DFT results

* TiPt3 (I4/mmm): LDA theoretical band gap 0.00 eV